Calculated properties

HSE predicts that TaHfBa₂O₆ (Fm3̄m, #225) has a lowest optical phonon frequency at Γ (imaginary shown as negative) of 110.5 1/cm.
GGA-PBEsol predicts that Zr4AuGe (I422) has a lowest optical phonon frequency at Γ (imaginary shown as negative) of 78.58 1/cm, an ab-plane electron-phonon resistivity at 300 K of 109.8 μΩ·cm, a c-axis electron-phonon resistivity at 300 K of 78.25 μΩ·cm, an e-ph coupling constant of 0.765 and an electron MFP at 300 K of 1.662 nm.
SevenNet-l3i5 (machine-learned potential) predicts that tungsten digermanide (WGe₂) (I4/mmm, #139) ((001)-plane biaxial strain: +2%, cell clamped out of plane) has a lowest optical phonon frequency at Γ (imaginary shown as negative) of 95.36 1/cm.
GGA-PBEsol gives Sn₃HfO₈ (P4̄m2, #115) (uniaxial [001] strain of -1.5%) a lowest optical phonon frequency at Γ (imaginary shown as negative) of 42.78 1/cm, an ε_∞ (isotropic average) of 4.182, a static refractive index n(0) averaged over directions of 2.045 and an optical birefringence (extraordinary minus ordinary) of 0.018.
GGA-PBEsol gives copper indium ditelluride (CuInTe₂) (R3m, #160) a lowest optical phonon frequency at Γ (imaginary shown as negative) of 30.85 1/cm.
rVV10 predicts that Re₂Ta₂S₇Se (P3m1, #156) has a lowest optical phonon frequency at Γ (imaginary shown as negative) of 14.78 1/cm.
GGA-PBEsol predicts that C54 titanium digermanide ((001)-plane biaxial strain: +1%, cell clamped out of plane) has a lowest optical phonon frequency at Γ (imaginary shown as negative) of 88.69 1/cm.
GGA-PBEsol gives chalcopyrite silver gallium ditelluride (shear strain of +1.2% between the [100] and [001] directions) a lowest optical phonon frequency at Γ (imaginary shown as negative) of 31.13 1/cm.
HSE06+D3(BJ) gives orthorhombic CuGeO3 (Pmma) (+0.5% biaxial strain in the (001) plane) (remark: not the ground state) a lowest optical phonon frequency at Γ (imaginary shown as negative) of 53.21 1/cm.
r²SCAN gives Al₄AgMg (C2/m, #12) ((001)-plane biaxial strain: +2.4%, cell clamped out of plane) a lowest optical phonon frequency at Γ (imaginary shown as negative) of 69.82 1/cm.
GGA-PBEsol gives AlGa₂InP₄ (P4̄2m, #111) ((001)-plane biaxial strain: +0.5%) a lowest optical phonon frequency at Γ (imaginary shown as negative) of 78.60 1/cm.
r²SCAN gives Ru₂GaV (P4/mmm, #123) a lowest optical phonon frequency at Γ (imaginary shown as negative) of 133.8 1/cm.
vdW-DF2 gives In₄N₂PAs (I4̄, #82) ((001)-plane biaxial strain: +3%) a lowest optical phonon frequency at Γ (imaginary shown as negative) of 68.79 1/cm.
GFN1-xTB (tight binding) gives niobium(IV) sulfide (NbS₂) (R3̄m, #166) ((0001)-plane biaxial strain: -0.5%) a lowest optical phonon frequency at Γ (imaginary shown as negative) of 163.3 1/cm.
DFT-LDA gives Cu3N (Pm-3m) a lowest optical phonon frequency at Γ (imaginary shown as negative) of 91.25 1/cm.
r²SCAN gives AuZn2AlTe4 (I-42m) a lowest optical phonon frequency at Γ (imaginary shown as negative) of 33.56 1/cm.
HISS predicts that Sn2CSi5 (P-42m) has a lowest optical phonon frequency at Γ (imaginary shown as negative) of 97.95 1/cm.
HSE gives SrGeCl6 (Fm-3m) a lowest optical phonon frequency at Γ (imaginary shown as negative) of -49.89 1/cm.
SevenNet-0 (machine-learned potential) gives V₂ZrB₂ (I4/mmm, #139) a lowest optical phonon frequency at Γ (imaginary shown as negative) of 128.8 1/cm.
GGA-PBEsol predicts that chalcopyrite AgGaS2 (I-42d) (+2.4% uniaxial strain along [110]) has a lowest optical phonon frequency at Γ (imaginary shown as negative) of 33.33 1/cm.
SevenNet-0 (machine-learned potential) predicts that Hg₂Mg₄Se₂TeS₃ (C2, #5) has a lowest optical phonon frequency at Γ (imaginary shown as negative) of 22.41 1/cm.
GGA-PBEsol gives Al₃Cu₄Ti (I4/mmm, #139) a lowest optical phonon frequency at Γ (imaginary shown as negative) of 116.2 1/cm.
GGA-PBEsol predicts that Cd₂Fe (Cmcm, #63) has a lowest optical phonon frequency at Γ (imaginary shown as negative) of 36.57 1/cm.
GGA-PBEsol gives AuRhRu₂Ba₂B₄ (C222, #21) a lowest optical phonon frequency at Γ (imaginary shown as negative) of 76.48 1/cm.